Calculated properties

[r2SCAN+rVV10] hydroxylated (-111) face of monoclinic-phase HfO2 bearing 2.3 terminal and 2.3 bridging OH groups per square nanometer, C atom (in C8H10O2Ru; bonded to 3 C and Ru; one of 2 alike) of the adsorbed product of the step Ru(dmbd)(CO)3 → Ru(dmbd)(CO)2* + CO (dmbd = 2,3-dimethylbutadiene), surface coverage 0.76 nm⁻² (remark: the product may have lower forms): length of the shortest carbon–carbon bond = 1.41 Å, longest C–C bond = 1.50 Å, C–Ru bond length = 2.23 Å, height relative to the topmost heavy atom of the surface before adsorption = 3.6 Å